Relaxed structures from a DFT study of the reaction O-H* + AlMe3 → O-AlMe2* + CH4 (first ligand exchange) on TiN(111), with a full layer of O in the places of the next N, and H on one O in three

They can include metastable forms and reference structures, such as a clean host or a free molecule. Learned potentials proposed many of the starting structures, and made any amorphous part.

A slab (AlC3H13N36O24Ti48), relaxed in r2SCAN+rVV10 with the first 48 atoms held:
125
Lattice="10.3475 0 0 -5.1737 8.9612 0 0 0 25" pbc="T T F"
O 1.725 0 6
O 6.898 0 6
O -0.862 1.494 6
O 4.311 1.494 6
O 1.725 2.987 6
O 6.898 2.987 6
O -0.862 4.481 6
O 4.311 4.481 6
O -3.449 5.974 6
O 1.725 5.974 6
O -0.862 7.468 6
O 4.312 7.468 6
Ti 3.449 0 6.95
Ti 8.623 0 6.95
Ti 0.862 1.494 6.95
Ti 6.036 1.494 6.95
Ti -1.725 2.987 6.95
Ti 3.449 2.987 6.95
Ti 0.862 4.481 6.95
Ti 6.036 4.481 6.95
Ti -1.725 5.974 6.95
Ti 3.449 5.974 6.95
Ti -4.311 7.468 6.95
Ti 0.862 7.468 6.95
N 0 0 8.169
N 5.174 0 8.169
N 2.587 1.494 8.169
N 7.761 1.494 8.169
N 0 2.987 8.169
N 5.174 2.987 8.169
N -2.587 4.481 8.169
N 2.587 4.481 8.169
N 0 5.974 8.169
N 5.174 5.974 8.169
N -2.587 7.468 8.169
N 2.587 7.468 8.169
Ti 1.725 0 9.389
Ti 6.898 0 9.389
Ti -0.862 1.494 9.389
Ti 4.311 1.494 9.389
Ti 1.725 2.987 9.389
Ti 6.898 2.987 9.389
Ti -0.862 4.481 9.389
Ti 4.311 4.481 9.389
Ti -3.449 5.974 9.389
Ti 1.725 5.974 9.389
Ti -0.862 7.468 9.389
Ti 4.312 7.468 9.389
N 0.862 1.497 10.613
N 6.033 1.495 10.612
N -1.722 2.984 10.614
N 3.452 2.988 10.612
N 0.859 4.478 10.613
N 6.033 4.475 10.613
N -1.728 5.976 10.612
N 3.446 5.978 10.613
N -4.306 7.468 10.613
N 0.865 7.468 10.613
N -1.725 8.957 10.612
N 3.448 8.957 10.612
Ti -0.001 0 11.831
Ti 2.592 1.49 11.836
Ti 7.754 1.488 11.836
Ti 0 2.988 11.847
Ti -2.585 4.478 11.831
Ti 2.585 4.477 11.831
Ti -0.002 5.979 11.836
Ti 5.172 5.973 11.828
Ti 0 8.959 11.83
Ti 5.173 2.981 11.855
Ti -2.581 7.47 11.856
Ti 2.582 7.471 11.855
N -0.857 1.503 13.067
N 4.316 1.5 13.067
N 1.71 2.986 13.068
N 6.888 2.989 13.062
N -0.856 4.468 13.068
N 4.316 4.469 13.066
N -3.444 5.982 13.066
N 1.731 5.978 13.062
N -0.873 7.467 13.067
N 4.299 7.467 13.066
N -3.448 8.95 13.062
N 1.728 8.951 13.067
Ti 3.468 0.057 14.231
Ti 6.077 1.444 14.23
Ti 0.799 7.454 14.23
Ti 8.662 0.065 14.254
Ti 0.911 1.423 14.254
Ti 3.371 2.987 14.253
Ti 8.539 2.977 14.254
Ti 6.073 4.545 14.257
Ti 0.896 4.555 14.255
Ti -1.687 5.904 14.253
Ti 3.488 5.906 14.256
Ti 5.958 7.466 14.256
O 0 0 15.259
O 2.591 1.493 15.264
O 7.758 1.486 15.265
O 5.172 2.991 15.341
O 2.583 4.479 15.259
O 7.76 4.476 15.259
O -0.005 5.976 15.265
O 5.172 5.972 15.255
O -2.593 7.462 15.341
O 2.591 7.463 15.341
O -0.001 2.985 15.38
O -0.001 8.959 15.408
H 5.173 2.874 16.311
H -0.002 2.983 16.344
H -2.495 7.521 16.311
H 2.49 7.518 16.311
Al -0.002 8.959 17.323
H 4.28 2.47 17.826
H 6.075 2.473 17.818
H 1.688 6.939 17.816
H -1.699 6.952 17.828
H -2.598 8.505 17.816
H 2.584 8.494 17.826
C 5.179 1.867 18.015
C -1.626 8.033 18.015
C 1.612 8.017 18.015
H 5.185 1.744 19.106
H -1.523 8.101 19.106
H 1.504 8.072 19.106

A slab (AlC3H13N36O24Ti48), relaxed in r2SCAN+rVV10 with the first 48 atoms held:
125
Lattice="10.3475 0 0 -5.1737 8.9612 0 0 0 25" pbc="T T F"
O 1.725 0 6
O 6.898 0 6
O -0.862 1.494 6
O 4.312 1.494 6
O 1.725 2.987 6
O 6.898 2.987 6
O -0.862 4.481 6
O 4.312 4.481 6
O -3.449 5.974 6
O 1.725 5.974 6
O -0.862 7.468 6
O 4.312 7.468 6
Ti 3.449 0 6.95
Ti 8.623 0 6.95
Ti 0.862 1.494 6.95
Ti 6.036 1.494 6.95
Ti -1.725 2.987 6.95
Ti 3.449 2.987 6.95
Ti 0.862 4.481 6.95
Ti 6.036 4.481 6.95
Ti -1.725 5.974 6.95
Ti 3.449 5.974 6.95
Ti -4.312 7.468 6.95
Ti 0.862 7.468 6.95
N 0 0 8.17
N 5.174 0 8.17
N 2.587 1.494 8.17
N 7.761 1.494 8.17
N 0 2.987 8.17
N 5.174 2.987 8.17
N -2.587 4.481 8.17
N 2.587 4.481 8.17
N 0 5.974 8.17
N 5.174 5.974 8.17
N -2.587 7.468 8.17
N 2.587 7.468 8.17
Ti 1.725 0 9.389
Ti 6.898 0 9.389
Ti -0.862 1.494 9.389
Ti 4.312 1.494 9.389
Ti 1.725 2.987 9.389
Ti 6.898 2.987 9.389
Ti -0.862 4.481 9.389
Ti 4.312 4.481 9.389
Ti -3.449 5.974 9.389
Ti 1.725 5.974 9.389
Ti -0.862 7.468 9.389
Ti 4.312 7.468 9.389
N 0.86 1.499 10.612
N 6.032 1.495 10.615
N -1.721 2.985 10.613
N 3.453 2.988 10.612
N 0.859 4.478 10.613
N 6.035 4.476 10.612
N -1.725 5.976 10.612
N 3.449 5.978 10.613
N -4.306 7.467 10.613
N 0.865 7.466 10.612
N -1.728 8.959 10.612
N 3.446 8.956 10.611
Ti 2.586 1.495 11.831
Ti 7.758 1.493 11.833
Ti 5.174 2.988 11.847
Ti -2.582 4.479 11.837
Ti 2.582 4.483 11.836
Ti -0.002 5.973 11.83
Ti 5.172 5.972 11.832
Ti -0.002 8.953 11.836
Ti 5.173 8.959 11.827
Ti 0 2.993 11.857
Ti -2.581 7.465 11.855
Ti 2.584 7.464 11.855
N -0.857 1.501 13.066
N 4.316 1.504 13.068
N 1.715 2.983 13.063
N 6.885 2.984 13.068
N -0.858 4.47 13.067
N 4.318 4.469 13.069
N -3.448 5.982 13.063
N 1.728 5.982 13.066
N -0.874 7.466 13.068
N 4.3 7.466 13.067
N -3.444 8.951 13.066
N 1.732 8.953 13.063
Ti 0.901 4.526 14.23
Ti -1.704 5.912 14.23
Ti 0.798 7.477 14.23
Ti 3.486 0.068 14.256
Ti 8.661 0.062 14.258
Ti 0.899 1.426 14.256
Ti 6.071 1.416 14.254
Ti 3.365 2.995 14.254
Ti 8.545 2.982 14.254
Ti 6.086 4.546 14.255
Ti 3.49 5.907 14.255
Ti 5.959 7.467 14.257
O 2.587 1.494 15.26
O 7.756 1.489 15.26
O -0.003 2.98 15.344
O -2.583 4.475 15.264
O 2.585 4.485 15.263
O 5.176 5.969 15.26
O -2.591 7.47 15.344
O 2.591 7.466 15.344
O -0.007 8.955 15.264
O 5.173 8.959 15.256
O 5.173 2.985 15.38
O -0.001 5.972 15.407
H 5.173 2.985 16.344
H 0.02 3.098 16.313
H -2.501 7.391 16.313
H 2.476 7.428 16.313
Al -0.001 5.971 17.321
H 1.149 3.585 17.709
H -2.643 6.17 17.705
H 1.492 8.158 17.706
H -0.625 3.433 17.924
H 2.508 6.696 17.921
H -1.885 7.78 17.925
C 0.235 4.114 18.008
C -1.728 6.694 18.008
C 1.49 7.102 18.007
H 0.346 4.249 19.092
H -1.671 6.529 19.091
H 1.321 7.134 19.091

A slab (AlC2H9N36O24Ti48), relaxed in r2SCAN+rVV10 with the first 48 atoms held:
120
Lattice="10.3475 0 0 -5.1737 8.9612 0 0 0 25" pbc="T T F"
O 1.725 0 6
O 6.898 0 6
O -0.862 1.494 6
O 4.311 1.494 6
O 1.725 2.987 6
O 6.898 2.987 6
O -0.862 4.481 6
O 4.311 4.481 6
O -3.449 5.974 6
O 1.725 5.974 6
O -0.862 7.468 6
O 4.312 7.468 6
Ti 3.449 0 6.95
Ti 8.623 0 6.95
Ti 0.862 1.494 6.95
Ti 6.036 1.494 6.95
Ti -1.725 2.987 6.95
Ti 3.449 2.987 6.95
Ti 0.862 4.481 6.95
Ti 6.036 4.481 6.95
Ti -1.725 5.974 6.95
Ti 3.449 5.974 6.95
Ti -4.311 7.468 6.95
Ti 0.862 7.468 6.95
N 0 0 8.169
N 5.174 0 8.169
N 2.587 1.494 8.169
N 7.761 1.494 8.169
N 0 2.987 8.169
N 5.174 2.987 8.169
N -2.587 4.481 8.169
N 2.587 4.481 8.169
N 0 5.974 8.169
N 5.174 5.974 8.169
N -2.587 7.468 8.169
N 2.587 7.468 8.169
Ti 1.725 0 9.389
Ti 6.898 0 9.389
Ti -0.862 1.494 9.389
Ti 4.311 1.494 9.389
Ti 1.725 2.987 9.389
Ti 6.898 2.987 9.389
Ti -0.862 4.481 9.389
Ti 4.311 4.481 9.389
Ti -3.449 5.974 9.389
Ti 1.725 5.974 9.389
Ti -0.862 7.468 9.389
Ti 4.312 7.468 9.389
N 8.624 0.002 10.608
N 0.863 1.499 10.61
N 6.036 1.491 10.612
N -1.72 2.991 10.61
N 3.459 2.978 10.619
N 0.863 4.481 10.613
N 6.032 4.475 10.618
N -1.737 5.978 10.619
N 3.451 5.973 10.607
N 0.86 7.469 10.607
N 6.034 7.467 10.612
N -1.727 8.955 10.618
Ti 0.013 0.005 11.825
Ti 5.17 0.002 11.843
Ti 7.758 1.508 11.825
Ti 2.601 4.468 11.812
Ti -0.018 5.98 11.811
Ti 5.177 5.972 11.843
Ti 2.584 7.462 11.836
Ti 2.574 1.483 11.851
Ti 0.003 2.992 11.851
Ti 5.194 2.966 11.857
Ti 7.758 4.464 11.851
Ti -2.615 7.475 11.857
N 1.728 5.979 13.049
N 4.311 7.442 13.036
N 1.703 8.948 13.035
N -0.857 1.504 13.051
N 4.327 1.505 13.082
N 1.715 2.986 13.061
N 6.881 2.988 13.083
N -0.858 4.472 13.061
N 4.311 4.483 13.076
N -3.447 5.993 13.082
N -0.86 7.468 13.076
N -3.44 8.946 13.083
Ti 3.436 8.939 14.131
Ti 0.898 1.438 14.235
Ti 3.37 2.988 14.246
Ti 8.557 2.991 14.234
Ti 0.904 4.551 14.227
Ti -1.684 5.905 14.246
Ti 3.495 0.071 14.262
Ti 6.099 1.433 14.262
Ti 6.075 4.556 14.262
Ti 3.456 5.971 14.335
Ti 0.856 7.471 14.334
Ti 5.952 7.491 14.262
O 2.583 7.461 15.198
O 2.58 1.496 15.268
O 0.019 3.02 15.317
O -2.581 4.477 15.268
O 2.593 4.486 15.252
O 0.002 5.982 15.252
O 5.156 5.973 15.274
O 0.008 8.946 15.274
O 10.217 0.077 15.428
O 7.894 1.42 15.428
O 5.178 2.981 15.392
O -2.594 7.468 15.392
H -0.006 2.974 16.289
H 5.15 2.991 16.355
H -2.57 7.447 16.355
Al 9.04 0.722 16.796
H 3.496 7.307 17.714
H 1.981 8.176 17.693
C -0.482 2.132 17.933
H 0.608 2.249 17.867
H -0.93 3.134 17.885
C 3.05 8.289 17.894
H -0.662 1.797 18.959
H 3.166 8.515 18.958

A slab (AlC2H9N36O24Ti48), relaxed in r2SCAN+rVV10 with the first 48 atoms held:
120
Lattice="10.3475 0 0 -5.1737 8.9612 0 0 0 25" pbc="T T F"
O 1.725 0 6
O 6.898 0 6
O -0.862 1.494 6
O 4.311 1.494 6
O 1.725 2.987 6
O 6.898 2.987 6
O -0.862 4.481 6
O 4.311 4.481 6
O -3.449 5.974 6
O 1.725 5.974 6
O -0.862 7.468 6
O 4.312 7.468 6
Ti 3.449 0 6.95
Ti 8.623 0 6.95
Ti 0.862 1.494 6.95
Ti 6.036 1.494 6.95
Ti -1.725 2.987 6.95
Ti 3.449 2.987 6.95
Ti 0.862 4.481 6.95
Ti 6.036 4.481 6.95
Ti -1.725 5.974 6.95
Ti 3.449 5.974 6.95
Ti -4.311 7.468 6.95
Ti 0.862 7.468 6.95
N 0 0 8.169
N 5.174 0 8.169
N 2.587 1.494 8.169
N 7.761 1.494 8.169
N 0 2.987 8.169
N 5.174 2.987 8.169
N -2.587 4.481 8.169
N 2.587 4.481 8.169
N 0 5.974 8.169
N 5.174 5.974 8.169
N -2.587 7.468 8.169
N 2.587 7.468 8.169
Ti 1.725 0 9.389
Ti 6.898 0 9.389
Ti -0.862 1.494 9.389
Ti 4.311 1.494 9.389
Ti 1.725 2.987 9.389
Ti 6.898 2.987 9.389
Ti -0.862 4.481 9.389
Ti 4.311 4.481 9.389
Ti -3.449 5.974 9.389
Ti 1.725 5.974 9.389
Ti -0.862 7.468 9.389
Ti 4.312 7.468 9.389
N 3.446 0 10.609
N 0.86 1.494 10.616
N 6.033 1.499 10.612
N -1.717 2.983 10.609
N 3.447 2.99 10.619
N 0.861 4.472 10.612
N 6.032 4.48 10.61
N -1.724 5.979 10.607
N 3.448 5.976 10.618
N -4.31 7.467 10.611
N 0.866 7.467 10.611
N 3.45 8.951 10.617
Ti 5.176 0.003 11.822
Ti 2.59 1.485 11.837
Ti 7.765 1.488 11.825
Ti 5.17 2.997 11.835
Ti -2.581 4.476 11.822
Ti 0.012 5.964 11.819
Ti 5.17 5.975 11.844
Ti -2.59 7.474 11.841
Ti -5.168 8.955 11.849
Ti 0.005 2.985 11.858
Ti 2.574 4.49 11.859
Ti 2.567 7.462 11.854
N 6.879 5.986 13.042
N -0.867 7.477 13.035
N -0.855 1.501 13.069
N 4.308 1.499 13.068
N 1.702 2.996 13.084
N 6.88 2.98 13.054
N -0.848 4.464 13.054
N 4.311 4.465 13.074
N 1.729 5.984 13.079
N 4.321 7.464 13.087
N -3.442 8.945 13.079
N 1.74 8.953 13.058
Ti 6.064 1.411 14.24
Ti 8.538 2.98 14.239
Ti 6.07 4.543 14.247
Ti -1.746 5.928 14.151
Ti 0.8 7.471 14.211
Ti 3.447 0.034 14.285
Ti 8.676 0.06 14.257
Ti 0.899 1.425 14.258
Ti 3.358 2.997 14.26
Ti 0.874 4.567 14.274
Ti 3.496 5.913 14.263
Ti -4.304 7.464 14.327
O 5.172 0.004 15.222
O 7.756 1.491 15.25
O 7.757 4.469 15.206
O 2.595 1.49 15.268
O 2.572 4.49 15.274
O 5.184 5.961 15.272
O 5.178 8.952 15.275
O -0.016 2.99 15.389
O 5.176 2.981 15.377
O -0.12 6.062 15.417
O -2.44 7.407 15.411
O 2.577 7.473 15.387
H 5.2 2.975 16.341
H -0.041 2.981 16.352
H 2.555 7.484 16.351
Al -1.263 6.785 16.802
H -1.711 4.37 17.694
H 7.167 5.314 17.682
H 0.613 8.397 17.673
H 4.215 0.187 17.751
C -2.105 5.374 17.877
C -0.439 8.195 17.891
H -1.974 5.588 18.942
H -0.514 7.933 18.951

A slab (AlC2H9N36O24Ti48), relaxed in r2SCAN+rVV10 with the first 48 atoms held:
120
Lattice="10.3475 0 0 -5.1737 8.9612 0 0 0 25" pbc="T T F"
O 1.725 0 6
O 6.898 0 6
O -0.862 1.494 6
O 4.312 1.494 6
O 1.725 2.987 6
O 6.898 2.987 6
O -0.862 4.481 6
O 4.312 4.481 6
O -3.449 5.974 6
O 1.725 5.974 6
O -0.862 7.468 6
O 4.312 7.468 6
Ti 3.449 0 6.95
Ti 8.623 0 6.95
Ti 0.862 1.494 6.95
Ti 6.036 1.494 6.95
Ti -1.725 2.987 6.95
Ti 3.449 2.987 6.95
Ti 0.862 4.481 6.95
Ti 6.036 4.481 6.95
Ti -1.725 5.974 6.95
Ti 3.449 5.974 6.95
Ti -4.312 7.468 6.95
Ti 0.862 7.468 6.95
N 0 0 8.17
N 5.174 0 8.17
N 2.587 1.494 8.17
N 7.761 1.494 8.17
N 0 2.987 8.17
N 5.174 2.987 8.17
N -2.587 4.481 8.17
N 2.587 4.481 8.17
N 0 5.974 8.17
N 5.174 5.974 8.17
N -2.587 7.468 8.17
N 2.587 7.468 8.17
Ti 1.725 0 9.389
Ti 6.898 0 9.389
Ti -0.862 1.494 9.389
Ti 4.312 1.494 9.389
Ti 1.725 2.987 9.389
Ti 6.898 2.987 9.389
Ti -0.862 4.481 9.389
Ti 4.312 4.481 9.389
Ti -3.449 5.974 9.389
Ti 1.725 5.974 9.389
Ti -0.862 7.468 9.389
Ti 4.312 7.468 9.389
N 0.862 1.501 10.614
N 6.039 1.488 10.607
N -1.717 2.988 10.614
N 3.451 2.985 10.612
N 0.857 4.48 10.619
N 6.035 4.478 10.612
N -1.732 5.976 10.615
N 3.449 5.976 10.61
N -4.309 7.472 10.617
N 0.862 7.463 10.61
N -1.73 8.957 10.614
N 3.452 8.959 10.61
Ti -0.006 0.016 11.839
Ti 2.587 1.49 11.849
Ti 7.767 1.502 11.819
Ti 5.186 2.967 11.835
Ti 2.585 4.474 11.825
Ti 7.762 4.476 11.849
Ti -0.014 5.988 11.839
Ti 5.179 5.973 11.826
Ti 2.587 7.468 11.843
Ti -0.011 8.959 11.819
Ti -0.003 2.985 11.865
Ti -2.585 7.469 11.863
N 4.299 1.507 13.044
N 6.891 3.003 13.045
N 1.73 8.951 13.034
N 9.479 1.491 13.09
N 1.703 2.981 13.072
N -0.867 4.456 13.081
N 4.306 4.487 13.062
N -3.434 5.988 13.071
N 1.733 5.971 13.055
N -0.86 7.471 13.09
N 4.307 7.457 13.056
N -3.428 8.951 13.081
Ti 6.047 1.469 14.123
Ti 3.368 3 14.241
Ti 0.894 4.54 14.244
Ti 6.064 4.556 14.242
Ti 5.968 7.468 14.244
Ti 3.518 0.061 14.263
Ti 0.92 1.416 14.268
Ti 8.534 2.954 14.262
Ti -1.69 5.884 14.268
Ti 3.441 5.987 14.34
Ti 0.849 7.431 14.269
Ti 3.484 8.95 14.269
O 2.582 7.471 15.215
O 10.343 0 15.267
O 2.606 1.5 15.272
O 5.165 3 15.303
O 2.593 4.484 15.255
O 7.742 4.466 15.272
O -0.001 5.976 15.267
O 5.165 5.967 15.256
O 5.318 0.054 15.428
O 7.639 1.394 15.427
O -0.007 2.978 15.391
O -2.579 7.468 15.392
H 5.222 2.901 16.27
H 0.014 2.998 16.354
H -2.602 7.461 16.355
Al 6.54 0.617 16.788
H 1.729 7.205 17.716
H 3.242 8.076 17.714
C 5.721 2.043 17.914
H 4.631 2.157 17.852
H 6.169 3.043 17.85
C 2.17 8.189 17.9
H 5.905 1.727 18.946
H 2.038 8.421 18.961

A slab (AlC2H9N36O24Ti48), relaxed in r2SCAN+rVV10 with the first 48 atoms held:
120
Lattice="10.3475 0 0 -5.1737 8.9612 0 0 0 25" pbc="T T F"
O 1.725 0 6
O 6.898 0 6
O -0.862 1.494 6
O 4.311 1.494 6
O 1.725 2.987 6
O 6.898 2.987 6
O -0.862 4.481 6
O 4.311 4.481 6
O -3.449 5.974 6
O 1.725 5.974 6
O -0.862 7.468 6
O 4.312 7.468 6
Ti 3.449 0 6.95
Ti 8.623 0 6.95
Ti 0.862 1.494 6.95
Ti 6.036 1.494 6.95
Ti -1.725 2.987 6.95
Ti 3.449 2.987 6.95
Ti 0.862 4.481 6.95
Ti 6.036 4.481 6.95
Ti -1.725 5.974 6.95
Ti 3.449 5.974 6.95
Ti -4.311 7.468 6.95
Ti 0.862 7.468 6.95
N 0 0 8.169
N 5.174 0 8.169
N 2.587 1.494 8.169
N 7.761 1.494 8.169
N 0 2.987 8.169
N 5.174 2.987 8.169
N -2.587 4.481 8.169
N 2.587 4.481 8.169
N 0 5.974 8.169
N 5.174 5.974 8.169
N -2.587 7.468 8.169
N 2.587 7.468 8.169
Ti 1.725 0 9.389
Ti 6.898 0 9.389
Ti -0.862 1.494 9.389
Ti 4.311 1.494 9.389
Ti 1.725 2.987 9.389
Ti 6.898 2.987 9.389
Ti -0.862 4.481 9.389
Ti 4.311 4.481 9.389
Ti -3.449 5.974 9.389
Ti 1.725 5.974 9.389
Ti -0.862 7.468 9.389
Ti 4.312 7.468 9.389
N 8.62 -0.001 10.612
N 0.863 1.498 10.611
N 6.038 1.491 10.612
N -1.72 2.987 10.612
N 3.456 2.986 10.613
N 0.863 4.481 10.612
N 6.032 4.479 10.615
N -1.731 5.976 10.615
N 3.448 5.977 10.611
N 0.861 7.463 10.611
N 6.034 7.469 10.611
N -1.728 8.954 10.613
Ti -0.003 0.009 11.836
Ti 2.592 1.492 11.839
Ti 7.761 1.504 11.827
Ti 0.002 2.992 11.85
Ti 5.188 2.971 11.844
Ti 2.592 4.473 11.823
Ti 7.757 4.472 11.847
Ti -0.015 5.971 11.832
Ti 5.173 5.975 11.841
Ti -2.602 7.465 11.842
Ti -0.004 8.959 11.831
Ti 2.581 7.471 11.853
N 4.309 1.506 13.054
N 9.481 1.491 13.071
N 1.708 2.985 13.062
N 6.884 2.989 13.068
N -0.854 4.472 13.059
N 4.308 4.484 13.073
N -3.438 5.984 13.072
N 1.731 5.984 13.064
N -0.858 7.466 13.076
N 4.304 7.454 13.056
N -3.439 8.944 13.066
N 1.723 8.953 13.059
Ti 3.495 0.063 14.247
Ti 0.904 1.422 14.24
Ti 6.026 1.434 14.195
Ti 3.365 2.997 14.238
Ti 8.578 3.015 14.199
Ti 0.906 4.548 14.239
Ti 3.487 8.921 14.243
Ti 6.074 4.549 14.251
Ti -1.688 5.897 14.252
Ti 3.452 5.979 14.332
Ti 0.852 7.466 14.33
Ti 5.959 7.469 14.251
O -0.002 0.007 15.269
O 2.59 1.493 15.262
O 2.59 4.481 15.264
O 7.758 4.457 15.29
O -0.001 5.976 15.266
O 5.171 5.968 15.271
O 2.578 7.483 15.269
O 0.002 8.957 15.274
O 7.747 1.49 15.413
O 0.011 2.991 15.369
O 5.161 2.986 15.371
O -2.586 7.465 15.383
H 0.06 2.985 16.332
H 5.094 2.955 16.332
H -2.585 7.464 16.345
Al 7.739 1.569 17.156
H -0.096 1.176 17.544
H 5.22 1.177 17.549
C -0.905 1.674 18.084
C 6.037 1.661 18.091
H -0.614 2.715 18.277
H 5.751 2.697 18.313
H 6.12 1.171 19.066
H 9.367 1.21 19.071
